Compound & Case & Method & Remark & Result \\
\hline
clean silicon (001) surface with a 2×1 reconstruction & reaction BH3(g) → BH2* + H* (dissociative adsorption; BH2 goes to the Ge atom and H to the Si atom) at the two atoms of one dimer (bare Si and bare Ge), 2.36 nm² cell & rev-vdW-DF2//r²SCAN+rVV10 & not checked against measurements & energy of adsorption before reaction, with negative values for bound states -1.58 eV \\
Si(100)-(2×1), with one H on each dimer atom & reaction Si-H* + InMe3 → Si-InMe2* + CH4 (ligand exchange on a hydrogen-ended surface), 1.18 nm² cell & ωB97M-V//r²SCAN+rVV10 & not checked against measurements & energy of adsorption before reaction, with negative values for bound states -0.52 eV; energy change on going from the separated reactants to the separated products -1.17 eV; pre-desorption reaction energy, from separated reactants to adsorbed products -1.38 eV; product desorption energy 0.22 eV \\